Calculated properties

Compound	Space group	Functional	Remark	Result
MgSc2N	P63/mmc	AM05	doubtful: it includes the strain energy of another functional's geometry	formation energy from the elements -0.99 eV per atom
La₂Au₂Cu	C2/m	PET-MAD-S 1.6 (machine-learned potential)	-	volume per atom 24.2 Å³/atom